HSE12s run on CuPS [Pnma] (remark: doubtful) finished: calculated minimum direct energy gap = 0.789 eV
DFT (PBEsol) run on Mg2ScZrAu2Cu2 [P-4m2], on the lattice of Mg2ScZrAu2Ag2 finished: room-temperature resistivity = 36.2 μΩ·cm